Computed values

## amorphous Ga-Zn oxide (Ga:Zn = 1:1), O atom (bonded to 2 Ga and 1 Zn; 2.50 Å from the defect) at interstitial H (charge -1; as H on metal; nearest metals Zn at 1.7 Å, Zn at 1.7 Å, Zn at 2.8 Å, Zn at 3.1 Å and Ga at 3.2 Å)
r2SCAN results
remark: not checked against measurements; a learned potential made the glass; usually not the lowest form at this charge; without the cell's charged background, about 0.2 eV higher per unit of positive charge; with the core hole its sign may differ
ΔEB(O 1s, initial state) with respect to the pristine-film O average: -0.07 eV
initial-state ΔBE(O 1s) vs. the same atom without the defect: -0.20 eV